4H-SiC (space group P6_3mc), (As_Si–H_i) defect complex, 4H polytype, charge +1, spin 1/2, on the quasi-cubic site of Si, about Cs symmetry, nucleus: C with 1 H at 1.13 Å and 3 Si at 1.87 to 1.88 Å, 2.38 Å from the atom with the most spin
functional: DD-PBE0 on HSE06 geometries
remark: this charge is never the stable one
¹³C isotropic hyperfine parameter a_iso: 173 MHz
¹³C anisotropic hyperfine parameter b (A∥ = a + 2b): 1.24 MHz
atomic spin population (Voronoi partitioning): 0.068 electrons